First-principles data

We ran PET-MAD-S 1.6 (machine-learned potential) on FrAgCuPo2 in I-4m2 (remark: doubtful: it relaxed to a cell whose proportions differ from the given one's by over 8%) and found that its elastic stiffness coefficient c44 is 17.80 GPa, its VRH Poisson's ratio is 0.273, its isotropic aggregate VP is 2.403 km/s, its transverse acoustic velocity vT in polycrystalline form is 1.343 km/s and its θD from the mean sound velocity is 138.8 K. When Al₃In₂P₃Sb₂ in R3m is calculated with PET-OMAD-S (machine-learned potential), the elastic stiffness coefficient c44 is 22.52 GPa, the VRH Poisson's ratio is 0.310, the HV (empirical estimate) is 3.973 GPa, the isotropic aggregate VP is 4.767 km/s, the transverse acoustic velocity vT in polycrystalline form is 2.501 km/s and the θD from the mean sound velocity is 282.8 K. When Al₃GaN₂P₂ in P3m1 is calculated with LDA, the elastic stiffness coefficient c44 is 48.20 GPa, the VRH Poisson's ratio is 0.290, the HV (empirical estimate) is 8.671 GPa, the isotropic aggregate VP is 7.623 km/s, the transverse acoustic velocity vT in polycrystalline form is 4.143 km/s and the θD from the mean sound velocity is 558.9 K. When Al₄Rh₃Ru in P4/mmm is calculated with PET-OMAD-S (machine-learned potential), the elastic stiffness coefficient c44 is 112.5 GPa, the VRH Poisson's ratio is 0.265, the isotropic aggregate VP is 6.409 km/s, the transverse acoustic velocity vT in polycrystalline form is 3.624 km/s and the θD from the mean sound velocity is 509.1 K. We ran MACE-MPA-0 (machine-learned potential) on Nb₄N₂PAs in P-6m2 and found that its elastic stiffness coefficient c44 is 149.1 GPa, its VRH Poisson's ratio is 0.335, its isotropic aggregate VP is 7.244 km/s, its transverse acoustic velocity vT in polycrystalline form is 3.610 km/s and its θD from the mean sound velocity is 506.3 K. We ran PET-OMat-S (machine-learned potential) on Bi₂CaBaLi₂ in P-3m1 and found that its elastic stiffness coefficient c44 is 23.03 GPa, its VRH Poisson's ratio is 0.183, its isotropic aggregate VP is 3.246 km/s, its transverse acoustic velocity vT in polycrystalline form is 2.021 km/s and its θD from the mean sound velocity is 213.7 K. We ran GGA-PBEsol on Cd₄S₃Te in P3m1 and found that its elastic stiffness coefficient c44 is 13.01 GPa, its VRH Poisson's ratio is 0.369, its isotropic aggregate VP is 3.789 km/s, its transverse acoustic velocity vT in polycrystalline form is 1.726 km/s and its θD from the mean sound velocity is 193.4 K. When ZrV3Ru4 in P4/mmm is calculated with MACE-MPA-0 (machine-learned potential), the elastic stiffness coefficient c44 is 36.72 GPa, the VRH Poisson's ratio is 0.368, the isotropic aggregate VP is 5.036 km/s, the transverse acoustic velocity vT in polycrystalline form is 2.304 km/s and the θD from the mean sound velocity is 314.8 K.